Computed values

We ran r2SCAN+rVV10 on the etch step (*Si)(*SiH)2Si(OH) + H2O(g) + NH3(g) → (*Si)(*SiH)Si(OH)2 + *SiH2 + NH3(g) (H2O breaking the Si-Si chain bond, with NH3 as the proton's relay) on H-terminated Si(110) (one H per surface Si atom) (simulation box with 1.25 nm² in-plane area) (remark: this method missed its lab check on barriers) and found that its activation barrier (from the adsorbed state) is 2.21 eV, its transition-state energy (relative to the separated reactants) is 1.25 eV and its reverse barrier (from the adsorbed products) is 1.59 eV.

When gaseous W(PF3) (name: (trifluorophosphine)tungsten) is calculated with B2GP-PLYP-D3(BJ)//ωB97X-D3(BJ) (remark: not checked against measurements; a ground state's spin is unsure; spin-contaminated), the vertical electron affinity is 1.16 eV and the adiabatic electron affinity is 1.72 eV.

When CH₃C(O)₂CHC(CH₃)O_ads on nickel (111) is calculated with r2SCAN+rVV10//rev-vdW-DF2 (remark: the same calculation in rev-vdW-DF2 missed its lab check; some starts fell apart, so it may be short-lived), the formation energy (against CH4(g), H2O(g) and H2(g)) is 5.01 eV.

We ran r2SCAN on an O atom (bonded to 1 In, 1 Ga and 1 Zn at 1.82 to 2.09 Å) in InGaZnO₄ (amorphous, low density, 5.53 g/cm³) (quenched, defect-free, sample ID 3) (remark: such values missed their lab check; a learned potential made the glass) and found that its quadrupole coupling C_Q of ¹⁷O is 4.78 MHz and its field-gradient asymmetry η is 0.72.

We ran r2SCAN+rVV10 on Fe adatom on free-standing 1H-MoTe₂ monolayer with a Mo monovacancy (remark: this method missed its lab check) and found that its binding energy (at its deepest site, against the free atom, positive if bound) is 6.84 eV, its energy relative to bulk Fe (at its deepest site) is -1.96 eV and its energy relative to an adatom on the pristine sheet (at its deepest site) is -5.30 eV.

We ran PBE0-D4//rev-vdW-DF2 on the Ru(C₅H₅)(CO)₂I crystal (molecular crystal in P21/c with Z = 4 in the primitive cell, ordered approximant of a disordered structure) (remark: the same calculation in rev-vdW-DF2 missed its lab check on differences between like compounds; melting and decomposition are ignored; this method overstates metal-organics' vapor pressures, on average over tenfold) and found that its log10 of the vapor pressure in Pa (25 °C) is -0.9, its log10 of the vapor pressure in Pa (50 °C) is 0.3, its log10 of the vapor pressure in Pa (100 °C) is 2.4, its log10 of the vapor pressure in Pa (150 °C) is 3.9 and its sublimation temperature at a vapor pressure of 1 Torr is 366 K.

When the reaction 5 NiAl(s) + Ni(PF3)4(g) → 4 AlF3(s) + 3 Ni2P(s) + AlP(s) is calculated with rev-vdW-DF2 (remark: this method missed its lab check, putting depositions too far uphill), the electronic reaction energy is -18.67 eV, the reaction free energy with each gas at 1 bar (200 °C) is -17.00 eV, the reaction free energy with each gas at 1 bar (300 °C) is -16.65 eV and the reaction free energy with each gas at 1 bar (400 °C) is -16.31 eV.

We ran transition-state theory on optB88-vdW//r2SCAN+rVV10 on the reaction APTES → C9H22NO3Si* + H* (by C-H scission, with the H going to the surface's N; APTES = (3-aminopropyl)triethoxysilane) on pristine TiN(100) (surface cell area 1.16 nm², p = 10 Pa) (remark: r2SCAN+rVV10 missed its lab check on sticking probabilities; crowded by its periodic images; the product can fall back, so it assumes a further step that takes 1 s; with estimated vibrations) and found that its log10 of the net rate per site in s⁻¹, ignoring competing reactions (150 °C) is -9.7, its log10 of the net rate per site in s⁻¹, ignoring competing reactions (250 °C) is -7.3, its log10 of the net rate per site in s⁻¹, ignoring competing reactions (350 °C) is -5.8 and its log10 of the net rate per site in s⁻¹, ignoring competing reactions (450 °C) is -4.8.

We ran r2SCAN+rVV10 with PBEsol's Born charges and ε∞ on Ga-substituted rutile TiO₂ (8-f.u. supercell, 2 Ga_Ti, 1 oxygen vacancy) (monodomain (001) epilayer, -2% biaxial strain, most stable arrangement identified, sp. gr. Cm, ideal rutile crystal axes a ≤ b, constant-strain conditions at 0 K) (remark: this method missed its lab check; functionals disagree on whether it's polar; r2SCAN+rVV10 missed a lab check of how strain shifts anatase's soft mode; undoped rutile TiO2 comes out much too soft) and found that its polarization induced by 1 MV/cm (normal to the film, in the softer sense) is 4.75 μC/cm² and its energy density stored at 1 MV/cm (normal to the film, in the softer sense) is 2.37 J/cm³.

We ran HSE06 on filled skutterudite Fe₄LaP₁₂ (DFT-r2SCAN optimised crystal structure) and found that its product ρλ of resistivity and mean free path (constant mean free path) is 44.0 ×10⁻¹⁶ Ω m².

We ran PBE0-D3(BJ) on r2SCAN+rVV10 geometries on one HF molecule in porous organosilica glass (SiCOH) with Me/Si = 2/3 (simulation cell: Si₂₇C₁₈O₄₅H₅₄) (closest guest–host pair F···H at 2.40 Å, in one cell's bottleneck centred 2.25 Å from the nearest atom of the glass without the guest) (remark: not checked against measurements; the glass is a bond-switching model; the top is approximate, as no saddle converged) and found that its barrier to permeation (highest point of the easiest path through the glass, relative to the free gas) is -0.24 eV and its barrier to diffusion (highest point of the easiest path through the glass, relative to the lowest site) is 0.21 eV.

When an O atom (bonded to 2 Ga and 1 Zn; 3.95 Å from the defect) at interstitial H (charge +1; as a hydroxyl; nearest metals Ga at 2.5 Å, Zn at 2.7 Å, In at 2.8 Å, Ga at 3.4 Å and Ga at 3.4 Å) in amorphous mixed oxide of indium, gallium and zinc in the atomic proportions 1:3:2 is calculated with r2SCAN (remark: such values missed their lab check; a learned potential made the glass), the quadrupole coupling C_Q of ¹⁷O is 4.61 MHz and the field-gradient asymmetry η is 0.54.

We ran rev-vdW-DF2 on cleavage of chlorine from surface-bound SiClI, with SiI and Cl both staying adsorbed, on NiSi₂(111) terminated by silicon and found that its Cl-Si distance in the transition state (breaking bond) is 2.40 Å, its magnitude of the transition state's imaginary frequency (rigid slab) is 101 cm-1, its net Bader charge on the adsorbate in the transition state is -0.35 e and its zero-point correction to the forward barrier is -0.01 eV.

We ran ωB97M-V//ωB97X-D3(BJ) on the gas-phase ion-pair formation e⁻ + MoCl3(PMe3) → MoCl2(PMe3)⁺ + Cl⁻ + e⁻ (remark: not checked against measurements; a ground state's spin is unsure) and found that its thermochemical threshold energy at 0 K is 6.91 eV.

When an adlayer of atomic Ir on Al/Ir-terminated IrAl(110) (1.02 nm² cell) is calculated with rev-vdW-DF2 (remark: not checked against measurements), the mean formation energy per adsorbate (1.0 per nm², against Ir(s)) is 1.71 eV and the mean formation energy per adsorbate (15.6 per nm², against Ir(s)) is 0.35 eV.

When a C atom (bonded to H, 2 C and Ru; C-C 1.43 to 1.51 Å, C-Ru 2.22 Å; one of 2 alike) of gaseous tricarbonyl(1,3-cyclohexadiene)ruthenium (Ru(chd)(CO)3) (molecule in isolation) is calculated with HSE06 ΔSCF on r2SCAN+rVV10 geometries (remark: its lab check passed, but lacked some of these elements), the core-level C 1s binding energy (from the vacuum level, calibrated to one measured line) is 290.14 eV and the core-level C 1s binding-energy shift (relative to C bonded to 4 H in gaseous CH4) is -0.70 eV.

We ran harmonic transition-state theory on r2SCAN+rVV10//rev-vdW-DF2 on the reaction CCHCCHCO* → CHCCHC* + CO* on Co(0001) (remark: the same calculation in rev-vdW-DF2 missed its lab check on barriers; its magnetic state may differ from rev-vdW-DF2's) and found that its log10 of the forward rate constant in s⁻¹ (200 °C) is 6.6, its log10 of the forward rate constant in s⁻¹ (300 °C) is 7.9 and its log10 of the forward rate constant in s⁻¹ (400 °C) is 8.7.

We ran r2SCAN ΔSCF on r2SCAN+rVV10 geometries on a surface O atom (bonded to 3 Al, and to Cl of the adsorbate; 0.1 Å below the adsorbate-free surface's top heavy atom) beside reacted Cl2 (split into Cl (on O) and Cl (on Al)) on clean α-Al₂O₃(0001) (coverage = 0.73/nm2) (remark: its lab check passed, but had no case like this; other products may be lower; less sure, as electrons probably drifted into a level that the hole pulls down) and found that its core-level O 1s binding energy (from the vacuum level of the adsorbate-free surface, calibrated to one measured line) is 538.14 eV, its core-level O 1s binding-energy shift (relative to the substrate's own line) is 2.80 eV and its final-state (screening) part of the O 1s shift (relative to the substrate's own line) is -0.20 eV.

When gaseous Si(SiH3)Cl (name: chloro(silyl)silicon) is calculated with ωB97M-V//ωB97X-D3(BJ), the vertical ionization energy is 8.54 eV and the adiabatic ionization energy is 8.13 eV.

When an O atom (bonded to 3 In at 2.07 to 2.10 Å) in amorphous mixed oxide of indium, gallium and zinc in the atomic proportions 2:2:1 (quenched, defect-free, sample ID 4) is calculated with LAK on r2SCAN geometries (remark: such values missed their lab check; a learned potential made the glass), the quadrupole coupling C_Q of ¹⁷O is 3.23 MHz.

When the reaction MoO2Cl2 → MoO2Cl* + Cl* at a full inhibitor layer of acetylacetone (enol) (bound by Hacac → C5H7O2* + ½ H2; 3.3 per nm²) on pristine Mo(110) (surface cell area 1.54 nm², p = 10 Pa) is calculated with transition-state theory on rev-vdW-DF2//r2SCAN+rVV10 (remark: not checked against measurements; an unconfirmed saddle; the adsorbed precursor is ionized, so this holds only at about one per cell; the product can fall back, so it assumes a further step that takes 1 s; with estimated vibrations), the log10 of the net rate per site in s⁻¹, ignoring competing reactions (250 °C) is -20.7, the log10 of the net rate per site in s⁻¹, ignoring competing reactions (400 °C) is -19.3 and the log10 of the net rate per site in s⁻¹, ignoring competing reactions (550 °C) is -18.3.

When gaseous Mo(OH)4⁺ (doublet, cation of: tetrahydroxomolybdenum) is calculated with ωB97X-D3(BJ), the zero-point energy is 1.473 eV.

We ran DD-PBE0 on Cl on O's site in amorphous In-Ga oxide (In:Ga = 2:1) (mean over sites, Fermi level at the conduction band minimum, against ½Cl2 and ½O2) (remark: a learned potential made the glass; not checked against measurements; some sites trap no further electrons) and found that its formation energy (charge +1) is 2.27 eV.

When gaseous MoO2EtCl (name: chloro(ethyl)dioxomolybdenum) is calculated with ωB97M-V//ωB97X-D3(BJ), the Mo 4d share of the extra electron's orbital in the relaxed anion is 66 %, the O 2p share of the extra electron's orbital in the relaxed anion is 16 %, the Cl 3p share of the extra electron's orbital in the relaxed anion is 8 %, the share of the extra electron's orbital in the relaxed anion that lies outside the free atoms' occupied shells is 4 % and the root-mean-square radius of the extra electron's orbital in the relaxed anion is 1.6 Å.